Computed values

Within LAK on r²SCAN geometries, an O atom (bonded to 1 In, 1 Ga and 1 Zn; 3.03 Å from the defect) at an O vacancy (charge 0; the missing O was bonded to 2 In and 1 Zn; nearest metals In at 1.7 Å, In at 2.0 Å, Zn at 2.6 Å, Ga at 3.4 Å and Ga at 3.7 Å) in amorphous InGaZnO4 (remark: such values missed their lab check; a learned potential made the glass) is found to have a ¹⁷O quadrupolar coupling constant C_Q of 4.72 MHz.